Calculated properties

formula & system & method & remark & removal energy (at the easiest site found, with any ligands taken from the surface) [eV] \\
\hline
4H-SiC(11-20) with 22.4 O per nm² adsorbed onto the initially bare surface & removal of one surface atom as CO2(g), 1.07 nm^2 surface supercell & r2SCAN+rVV10 & not checked against measurements; a lower structure may exist; a rebuilt layer, which a real surface needn't reach; an upper bound & 1.65 \\